Simulation summary

Compound, Case, Theory, Remark, Result
a free-standing (101) film of 8 cation layers cut from polar orthorhombic (Pca21) Hf0.5Zr0.5O2, "polar axis c, Hf and Zr in alternate planes, with 3 × (O added as a peroxide) on each face per 37 Å² cell", r2SCAN+rVV10, not checked against measurements, average bond length d_avg of O coordinated to 3 metal atoms at the surface with negative polarization charge 2.07 Å; Bader charge averaged over O atoms bound to 3 cations on the face with negative polarization charge -1.28 e; mean bond length of peroxide O bound to 1 cation (at the polarization's negative face) 2.01 Å; mean Bader charge of peroxide O bound to 1 cation (at the polarization's negative face) -0.56 e; mean bond length of peroxide O bound to 2 cations (at the polarization's negative face) 2.20 Å; mean Bader charge of peroxide O bound to 2 cations (at the polarization's negative face) -0.65 e
a free-standing (010) film of 10 cation layers cut from β (C2/m) Ga2O3, "indexed on a 12.2 × 3.0 × 5.8 Å cell, with 2 × (O replaced by 2 Cl) on each face per 69 Å² cell", r2SCAN+rVV10, not checked against measurements, average surface M–O_3c bond length 1.91 Å; mean Bader charge q_B of μ_3-O at the surface -1.26 e